(0001)-oriented wurtzite Al$_{0.67}$Sc$_{0.33}$N between shorted (111)-oriented platinum electrodes (8 cation planes thick, ordered alloy with zigzag chains of the rarer cation, fcc Pt strained to fit the film, abrupt single-domain model, with 1 N removed and 1 O added for each outermost cation at its top interface, polarized away from the top interface, planes counted from the interface that the polarization points away from) was studied in r2SCAN+rVV10 (remark: not checked against measurements), where its out-of-plane polar cation-anion offset in cation plane 8 equals 0.57 Å.